Computed values

According to RPBE//rev-vdW-DF2, the reaction cyclo[CH2CH2CHCHCH2CHCHCH]* + O* → cyclo[CH2CHCHCH2CHCHCHCH]* + OH* on Rh(100) has a reaction barrier referenced to the separately adsorbed reactants of 0.86 eV.
At the binary-encounter-Bethe (BEB) theory on G0W0 levels//ωB97X-D3(BJ) level, gaseous F3NO (name: trifluoramine oxide) (remark: not checked against measurements) shows an electron-impact total ionization cross section (TICS) at 15 eV of 0.0378 Å², an electron-impact total ionization cross section (TICS) at 20 eV of 0.716 Å², an electron-impact total ionization cross section (TICS) at 30 eV of 2.58 Å², an electron-impact total ionization cross section (TICS) at 50 eV of 4.86 Å², an electron-impact total ionization cross section (TICS) at 70 eV of 5.91 Å² and an electron-impact total ionization cross section (TICS) at 100 eV of 6.45 Å².
At the LAK with a full core hole on r²SCAN geometries level, an O atom (neighbours In at 2.10 Å (which has 3 O), In at 2.10 Å (5 O), In at 2.24 Å (6 O); 2.3 Å from the defect) at an O vacancy (charge 0; the missing O was bonded to 4 In; nearest metals In at 1.4 Å, In at 2.0 Å, In at 2.4 Å, In at 2.8 Å and Zn at 3.7 Å) in amorphous indium-zinc oxide (2:1 In:Zn) (1 eV broadening, energy scale calibrated to ZnO's measured peak) (remark: not checked against measurements; a learned potential made the glass) shows an oxygen K-edge photoabsorption cross section at peak 1 of 5 of 0.74 Mb, an O K-edge XANES peak height (absolute cross section, 2nd of 5 peaks) of 0.81 Mb, a photoabsorption cross-section σ at the 3rd of 5 O K-edge peaks of 0.66 Mb, a maximum cross-section of the 4th of 5 peaks in the O K-edge absorption spectrum of 0.44 Mb and a maximum cross-section of the 5th of 5 peaks in the O K-edge absorption spectrum of 0.46 Mb.
According to r²SCAN on r²SCAN+rVV10 geometries, the reaction Si-H + HCl → Si-Cl + H2 of one molecule with one Si-H bond in amorphous Si52N56H16 (a model of Si-rich SiN:H at 13 at.% H concentration) (at one 1.49 Å bond picked as typical, with the attacked Si bonded to 1 H, 1 N and 2 Si, and the leaving H to 1 Si) (remark: barely checked against measurements; the glass is a bond-switching model; probably about 0.2 eV too low, to judge by coupled cluster on molecules) has a reaction barrier measured from the free molecule and the empty glass of 1.68 eV and an E_act with respect to the molecule's most favorable state next to the bond of 1.47 eV.
According to r²SCAN on r²SCAN+rVV10 geometries, a surface O atom (bonded to Si, and to Zr of the adsorbate; accepting 2 H bonds from N; 0.2 Å above the adsorbate-free surface's top heavy atom) beside reacted ZrCp(NMe2)3 (turned into C11H24N3Zr (with H from the slab, on O)) on β-Si3N4(0001) surface with 6.0 OH and 6.0 NH groups per nm² (coverage 0.67 per nm²) (remark: the surface is metastable, as it has a lower form; other products may be lower) has a ground-state q_Bader(O) of -1.55 e and a Bader charge on O in the core-hole state, including the charge of the hole of -0.89 e.
According to r²SCAN, an O atom (bonded to 4 Zn; 2.96 Å from the defect) at interstitial H (charge -1; as a hydroxyl; nearest metals Zn at 2.4 Å, Zn at 2.4 Å, Zn at 2.7 Å, Zn at 2.8 Å and Zn at 2.9 Å) in amorphous indium-zinc oxide (1:3 In:Zn) (remark: not checked against measurements; a learned potential made the glass; it may ionize in a larger cell; metals trap two of the electrons, and in HSE06 such forms are almost never as stable as charge +1; includes a lasting rearrangement of the glass; without the cell's charged background, about 0.2 eV higher per unit of positive charge; with the core hole its sign may differ) has an initial-state O 1s core-level binding energy shift relative to the O average in the defect-free film of -0.17 eV and an initial-state O 1s core-level binding energy shift relative to the same atom in the defect-free structure of -0.45 eV.
At the binary-encounter-Bethe (BEB) theory on G0W0 levels//ωB97X-D3(BJ) level, gaseous SnF4(SMe2) (name: (dimethyl sulfide)tetrafluorotin) (remark: not checked against measurements) shows a Maxwellian electron-impact ionization rate coefficient at Te = 2 eV of 1.1e-16 m³/s, a Maxwellian electron-impact ionization rate coefficient at Te = 3 eV of 1.4e-15 m³/s, a Maxwellian electron-impact ionization rate coefficient at Te = 5 eV of 1.3e-14 m³/s and a Maxwellian electron-impact ionization rate coefficient at Te = 10 eV of 8.8e-14 m³/s.
According to PBEsol ΔSCF on HSE06 geometries, an O atom (bonded to 2 Si at 1.64 Å with an angle of 166°; 2.2 Å from the defect's centre; 0.4 Å into the amorphous Si4O5N2 from the interface) at an N vacancy (charge 0; spin moment 1 μB; 0.4 Å into the amorphous Si4O5N2 from the interface) in a stack of Si4O5N2-on-silicon system with (001) substrate orientation (remark: atoms' shifts narrowly missed their lab check; one small model of the interface; the mean of any spin-split line) has an oxygen 1s binding energy minus its average over the interior of the amorphous Si4O5N2 lacking the defect of -0.67 eV.